Computed values

| Crystal | Symmetry | Method | Result | observed |
|---|---|---|---|---|
| Cu2TiSe3 | P21/m, #11 | r²SCAN+rVV10 | ΔHf -0.7 eV atom⁻¹ | - |
| La2TiPt4Si3 | P-4m2, #115 | r2SCAN | average interband ε₂ between 800 and 2500 nm 30 | - |
| Na3Ce2ZrSe6 | C2/m | r²SCAN+rVV10 shifted to the HSE06 gap | computed E_onset − Eg 0.16 eV; E_onset (direct absorption, α = 10/μm) 1.31 eV; absorption coefficient at 589 nm from direct transitions 7.0 per μm; maximum theoretical PV efficiency for a 0.5-micrometer-thick absorber (direct absorption only) 15.1 % | - |
| Mg8InBi6 | R-3, #148 | r²SCAN+rVV10 | CIELAB lightness L* 77; CIELAB a* -3; CIELAB b* -6; C* value in CIELAB color space 7 | - |
| TmAgS2 | I41md, #109 | r2SCAN | effective mass of electrons 0.29 m_e | - |
| La2Ge2Si | C2/m, #12 | r2SCAN | worst-axis ρ0λ 45.4 ×10⁻¹⁶ Ω m² | - |
| LuI3 (lutetium iodide) | R-3, #148 | HSE06 | computed direct band gap 4.16 eV; computed band-gap energy (incl. SOC) 3.51 eV; computed Eg^dir (with SOC) 3.95 eV | band gap 4.2 eV |
| RhTi2S4 | C2/m | r2SCAN | shear modulus 60.5 GPa; Young's modulus E 153 GPa; negative ratio of transverse to axial strain 0.27; D_calc 4.69 g/cm^3; bulk modulus B 108 GPa; universal anisotropy index (5G_V/GR + KV/KR − 6) 0.20 | - |
| MoCoNi6 | Amm2, #38 | r2SCAN | nearest-neighbour Co–Ni distance 2.46 Å; NN Ni–Ni separation 2.48 Å; nearest-neighbour Mo–Ni distance 2.49 Å | - |
| YAuS2 | R-3m, #166 | r²SCAN+rVV10 | number of electrons in occupied 4d states per Y atom 1.7; number of electrons in occupied 5d states per Au atom 9.6; occupied Au 5d band centre relative to the VBM -2.47 eV; number of electrons in occupied 3p states per S atom 4.8; occupied S 3p band centre relative to the VBM -2.62 eV | - |
| monazite-type calcium selenate | - | r²SCAN+SOC | electronic band gap at the r2SCAN+SOC level 4.54 eV | - |
| K2Cd2Ge2O7 | P-31m, #162 | r²SCAN shifted to the HSE06 gap | refractive index in the long-wavelength limit 1.80; clamped-ion dielectric permittivity ε(∞) 3.26; refractive index at 589 nm 1.84; Δn (long-wavelength limit) 0.034; birefringence Δn at 589 nm 0.036; Abbe value 36 | - |